DFT-r2SCAN gives an In atom (bonded to 5 O; 3.37 Å from the defect) at an O vacancy holding two H (charge +2; as one H on metal and a hydroxyl; the missing O was bonded to 2 In and 2 Zn; nearest metals In at 2.0 Å, In at 2.2 Å, Zn at 2.2 Å, Zn at 2.3 Å and Ga at 3.4 Å) in a-InGaZnO4 at a low density of 5.24 g/cm³ (remark: not checked against measurements; a learned potential made the glass; without the cell's charged background, about 0.2 eV higher per unit of positive charge; with the core hole its sign may differ) an initial-state ΔBE(In 1s) vs. the In mean in the defect-free film of 0.33 eV and an initial-state contribution to the In 1s binding energy shift, referenced to the same atom with no defect present of 0.06 eV.